[transition-state theory on optB88-vdW//r2SCAN+rVV10] amorphous HfO2 with 6.7 OH per nm², reaction O-H* + HfCpCl3 → O-HfCl3* + CpH (HfCpCl3 = trichloro(cyclopentadienyl)hafnium) at a full inhibitor layer of (dimethylamino)trimethylsilane (bound by SiMe3(NMe2) + H* → SiC3H9* + C2H7N; 2.5 per nm²), 1.19 nm² cell, gas at 10 Pa (remark: not checked against measurements; one patch of a glass that a learned potential made; with estimated vibrations): log10 of the net rate per site in s⁻¹, ignoring competing reactions (150 °C) = -11.8, log10 of the net rate per site in s⁻¹, ignoring competing reactions (250 °C) = -10.1, log10 of the net rate per site in s⁻¹, ignoring competing reactions (350 °C) = -9.0